Computed values

Q: What does r2SCAN meta-GGA give for the (001) face of ε-iron monosilicide (P213) (6.7 Å thick layer) (remark: doubtful)?
A: The ⟨dNN⟩ is 2.280 Å, the film thickness measured between the outermost atomic centers is 5.172 Å and the shortest interatomic distance d_min is 2.263 Å.

Task: estimate the PBE+D3(BJ) result for a sheet of TlGaSSe (P3m1) (4 layers).
Answer: ⟨dNN⟩ 2.538 Å, geometric thickness (center to center of the outermost atoms) 29.20 Å and mean layer spacing 8.028 Å

Q: What does DFT (PBEsol) give for the (001) face of gold dioxide (I41/amd) (7.1 Å thick layer)?
A: The ⟨dNN⟩ is 2.086 Å, the film thickness measured between the outermost atomic centers is 5.718 Å and the shortest interatomic distance d_min is 2.034 Å.

Task: estimate the DFT (PBE) result for the (10-10) face of δ-SnAu (11.5 Å thick layer).
Answer: ⟨dNN⟩ 2.842 Å, film thickness measured between the outermost atomic centers 9.745 Å and shortest interatomic distance d_min 2.814 Å

Q: What does DFT (PBE) give for the (10-10) face of molybdenum mononitride (P63/mmc) (7.4 Å thick layer)?
A: The ⟨dNN⟩ is 2.120 Å, the film thickness measured between the outermost atomic centers is 6.320 Å and the shortest interatomic distance d_min is 2.101 Å.

Task: estimate the DFT (PBEsol) result for the (11-20) face of Al3In2P2As3 (R3m) (6.1 Å thick layer).
Answer: ⟨dNN⟩ 2.421 Å, film thickness measured between the outermost atomic centers 4.874 Å and shortest interatomic distance d_min 2.318 Å

Q: What does DFT (PBEsol) give for the (11-20) face of Zn3Cd2S4Se (R3m) (7.9 Å thick layer)?
A: The ⟨dNN⟩ is 2.347 Å, the film thickness measured between the outermost atomic centers is 6.681 Å and the shortest interatomic distance d_min is 2.250 Å.

Q: What does DFT (PBE) give for the (100) face of In2S2Se (C2) (4.9 Å thick layer)?
A: The ⟨dNN⟩ is 2.605 Å, the film thickness measured between the outermost atomic centers is 3.570 Å and the shortest interatomic distance d_min is 2.555 Å.